Computed values

Compound; Space group; Case; Functional; Remark; Result
single titanium solute atom on a substitutional site 2.1 Å below the (110) surface of molybdenum; -; -; RPBE on rescaled rev-vdW-DF2 geometries; the same calculation in rev-vdW-DF2 missed its lab check on pure metals; "substitution energy (Ti taken from solid Ti, Mo returned to solid Mo) -0.85 eV; segregation energy (from the like site 4.4 Å deep, negative if this site is favored) 0.00 eV"
hexagonal SrGaGe; No. 194; r2SCAN-relaxed structure; LAK; -; "ballistic conductance per area (across the (0001) plane) 0.307 ×10¹⁵ S/m²; ballistic conductance per area (across the (10-10) plane) 0.210 ×10¹⁵ S/m²; ballistic conductance per area (across the (11-20) plane) 0.208 ×10¹⁵ S/m²; ballistic conductance per area (across the (10-11) plane) 0.218 ×10¹⁵ S/m²"
amorphous In-Ga-Zn oxide (In:Ga:Zn = 4:2:3); -; "O atom (bonded to 1 In, 1 Ga and 1 Zn; to 2 In, 1 Ga and 1 Zn without the defect; 3.19 Å from the defect) at an O vacancy (charge +2; the missing O was bonded to 2 In and 2 Zn; nearest metals Zn at 2.3 Å, In at 2.5 Å, Zn at 2.6 Å, In at 3.1 Å and In at 3.3 Å)"; LAK on r²SCAN geometries; "such values missed their lab check; a learned potential made the glass"; quadrupole coupling C_Q of ¹⁷O 5.10 MHz
pristine TiN (100) facet; -; "surface Ti atom (bonded to 5 N, and to N of the adsorbate; level with the adsorbate-free surface's top heavy atom; one of 3 alike) beside intact adsorbed ZrCp(NMe2)3, 0.86 nm⁻² coverage"; PBEsol ΔSCF on r²SCAN+rVV10 geometries; "its lab check passed, but had no case like this; its calibration, in a metal, may not carry over"; core-level Ti 2p3/2 binding energy (from the Fermi level, calibrated to one measured line) 454.91 eV